Calculated properties

rev-vdW-DF2 predicts that the band of the Ga-O stretch of OH bonded to Ga (mixed with the bend of OH bonded to two Zn; the lower in wavenumber of 2 such; one mode per cell) on amorphous InGaZnO$_4$ surface model (OH coverage = 6.9 nm⁻²) (simulation cell of 1.2 nm²) (remark: one small patch, and a learned potential made the glass) has a mean internuclear distance r of the bonds taking part in the stretch of 1.840 angstrom.
r2SCAN+rVV10 predicts that the reaction Si-N + H2O → Si-OH + H-N of one molecule with one Si-N bond in a-SiCN:H with 39 at.% H (modeled as Si$_{36}$N$_{22}$C$_{28}$H$_{54}$) (at one reaction site screened for a low transition-state energy, with a 1.77 Å bond, first shell of attacked Si: 2 N and 2 C, of leaving N: 1 H and 2 Si at 116° and 118° from that bond) (remark: this method missed its lab check on reaction energies; the glass is a bond-switching model) has a reaction free energy (25 °C, 1 bar of each gas) of -0.46 eV, a reaction free energy (400 °C, 1 bar of each gas) of 0.16 eV and a reaction free energy (900 °C, 1 bar of each gas) of 0.95 eV.